1. AuAgSr2O4 (C2/m), -0.5% (100) biaxial strain: DFT-PBEsol (remark: without LO-TO splitting) maximum zone-center phonon frequency (no LO-TO splitting) 559 cm^-1